HISS run on MnIr3Al2 (#164) finished: net magnetic moment = 0.76 μB/atom
DFT-HSE06 run on Y2TiNbGe2 (#115), keeping the Sc2TiNbGe2 lattice finished: net magnetic moment = 0.06 μB/atom
DFT (LDA) run on Ti3Ir2CoAl3 (#189) finished: net magnetic moment = 0.02 μB/atom
DFT-PBEsol run on CoNiAg4 (#123), keeping the CoNiCu4 lattice finished: net magnetic moment = 0.21 μB/atom
PBEsol+SOC run on TbRu2B2 (#139), -1.5% strain applied along the [110] axis finished: net magnetic moment = 1.21 μB/atom
r²SCAN-L run on Co4HfV3 (#229) finished: net magnetic moment = 0.90 μB/atom
DFT-HSE06 run on PtNi (#166), +1% isotropic strain within the (11-20) plane finished: net magnetic moment = 0.59 μB/atom; vs experiment: unstrained PtNi (disordered, Fm-3m): saturation moment per atom 0.25 μB (disordered, vibrating sample magnetometer)
DFT-PBEsol run on HgMn3STe3 (#38) (remark: not the ground state) finished: net magnetic moment = 1.81 μB/atom